*AlCl3 → *AlCl2 + *Cl over Mo(321) by r²SCAN+rVV10//rev-vdW-DF2 (remark: the same calculation in rev-vdW-DF2 missed its lab check; it probably has a faster way to split) → activation barrier from the adsorbed reactant 0.13 eV, energy of the transition state relative to the gas-phase reactant -3.75 eV
reactant complex for gas-phase abstraction from AlH(CH3)2 by atomic chlorine to give Al(CH3)2 and HCl, doublet by PW6B95-D3(BJ)//ωB97X-D3(BJ) (remark: not checked against measurements) → enthalpy at 298 K relative to the separated reactants -198.3 kJ/mol
an isolated pair of neutral Kr and Cs atoms, lowest electronic state found, relative to the separate atoms by scalar-relativistic LDA (remark: not checked against measurements) → interaction energy (1.3 Å apart) 90.61 eV, interaction energy (1.4 Å apart) 65.50 eV, interaction energy (1.5 Å apart) 47.83 eV, interaction energy (1.6 Å apart) 34.99 eV, interaction energy (1.8 Å apart) 18.87 eV, interaction energy (2 Å apart) 10.11 eV
Σ51 (551)[1-10] symmetric tilt grain boundary in diamond-cubic C by r²SCAN (remark: from thin grains and few k-points, so it can be tenths of an eV off) → calculated band gap 3.70 eV
Ru(0001)–amorphous SiO2–Ru(0001) junction with O added at an areal density of 1.1 nm⁻², Si atom (bonded to 3 O at 1.60 to 1.62 Å and 1 F at 1.61 Å; bonded to the added F; 2.9 Å into the amorphous SiO2 from the electrode's outer plane) at F on O's site (2.4 Å into the amorphous SiO2 from the electrode's outer plane) in a stack by r²SCAN ΔSCF (remark: atoms' shifts narrowly missed their lab check; one small model of the interface; the frozen core made Si's shifts 12% too large in test molecules) → core-level Si 2p binding-energy shift (relative to the same atom without the defect) 1.28 eV
reaction [Ir(OH)4(H2O)2]⁻(aq) ⇌ [Ir(OH)5(H2O)]²⁻(aq) + H⁺(aq) by LC-ωPBE-D3(BJ)/SMD//B3LYP-D4 with no outer waters and a literature proton hydration energy (remark: the same calculation in ωB97M-V/SMD missed its lab check; the method's mean absolute error on like measurements is 4.1 log units) → pKa at 25 °C 15.9
bare TiN(100) slab, reaction WCl5 → WCl4* + Cl* at a full inhibitor layer of acetylacetone (enol) (bound by Hacac → C5H7O2* + ½ H2; 3.4 per nm²), less one molecule per cell,, 1.78 nm² cell, gas at 10 Pa by transition-state theory on rev-vdW-DF2//r²SCAN+rVV10 (remark: not checked against measurements; from a constrained structure, not a true saddle; its electronic state is in doubt; with estimated vibrations) → log10 of the net rate per site in s⁻¹, ignoring competing reactions (250 °C) 4.1, log10 of the net rate per site in s⁻¹, ignoring competing reactions (400 °C) 4.0, log10 of the net rate per site in s⁻¹, ignoring competing reactions (550 °C) 4.0
columbium (Nb) (space group Im-3m), substitutional Si impurity by r²SCAN (remark: not checked against measurements) → solution energy (against bulk Si) -1.18 eV